formula & symmetry & case & method & remark & Si-29 contact hyperfine constant [MHz] & anisotropic ²⁹Si hyperfine constant b (A∥ = a + 2b) [MHz] \\
\hline
diamond cubic elemental silicon & Fd$\bar{3}$m & Ga-Sn pair (Ga$_\text{Si}$–Sn$_\text{Si}$), charge 0, spin 1/2, about C3v symmetry, nucleus: Si with 4 Si at 2.35 to 2.36 Å, 5.97 Å from the atom with the most spin, mean of 3 alike & DD-PBE0 on HSE06 geometries & probably depends on the cell's size; the isotropic part lacks core polarization & -6.34 & -4.09 \\
4H-SiC & P63mc & B on C's site next to B on C's site, 4H polytype, charge -1, spin 1/2, on the quasi-cubic site of C and the quasi-cubic site of C, about Cs symmetry, nucleus: Si with 2 C at 1.87 to 1.88 Å and 2 B at 1.96 Å, 1.96 Å from the atom with the most spin & PBEsol on HSE06 geometries & the isotropic part lacks core polarization & 7.44 & -19.7 \\
low quartz (silicon(IV) oxide) & - & B-Ge pair (B$_\text{Si}$–Ge$_\text{Si}$), charge 0, spin 1/2, about C1 symmetry, nucleus: Si with 4 O at 1.61 to 1.62 Å, 3.65 Å from the atom with the most spin & DD-PBE0 on HSE06 geometries & the isotropic part lacks core polarization & 0.83 & -0.31 \\
beta-trisilicon tetranitride & - & interstitial Si, charge -3, spin 1/2, about C3h symmetry, nucleus: Si with 4 N at 1.81 to 1.94 Å and 1 Si at 2.34 Å, 2.34 Å from the atom with the most spin, mean of 3 alike & DD-PBE0 on HSE06 geometries & the isotropic part lacks core polarization & 30.9 & 1.64 \\